Ni<sub>2</sub>Fe<sub>3</sub>Sn(PO<sub>4</sub>)<sub>6</sub> (space group #146) was studied in r2SCAN+U, where its volume equals 12.1 Å3/atom.

Within r2SCAN meta-GGA, CaMg4Sn2 (space group P42/mnm) is found to have an average partial charge on calcium by Bader partitioning of 1.41 e, an average partial charge on magnesium by Bader partitioning of 1.14 e and an average partial charge on tin by Bader partitioning of -2.99 e.

Y<sub>2</sub>Sc<sub>3</sub>Sn<sub>4</sub> (space group #14) was studied in r2SCAN meta-GGA, where its yttrium 4d occupation number per atom equals 2.1, its normalized first moment of the occupied Y 4d projected density of states about E<sub>F</sub> equals -1.99 eV, its scandium 3d occupation number per atom equals 1.8, its normalized first moment of the occupied Sc 3d projected density of states about E<sub>F</sub> equals -1.53 eV, its tin 5s occupation number per atom equals 1.4 and its normalized first moment of the occupied Sn 5s projected density of states about E<sub>F</sub> equals -7.53 eV.

Within r2SCAN meta-GGA, RhBiP (space group #14) is found to have a volume of 19.7 Å3/atom.

Measurements on K2ReH9 (P-62m) find a density of 3.07 g/cm³ (single crystal, observed density). Within r2SCAN meta-GGA, K2ReH9 (space group P-62m) is found to have an energy above the ground-state hull of 0.0 meV/atom, an atomization energy per atom of 2.85 eV/atom, a density ρ of 3.16 g/cm3 and a spin-orbit-corrected formation energy per atom of -0.319 eV/atom.

La<sub>2</sub>ZrTe<sub>5</sub> (space group #62) was studied in r2SCAN meta-GGA, where its non-SOC r2SCAN band gap equals 0.62 eV.

Within r2SCAN meta-GGA, RaCrN<sub>3</sub> (space group #11) is found to have a site-projected magnetic moment of Cr of 1.17 μB.

V3GeC (space group Cmcm) was studied in r2SCAN meta-GGA, where its formation energy from the elements equals -0.54 eV/atom.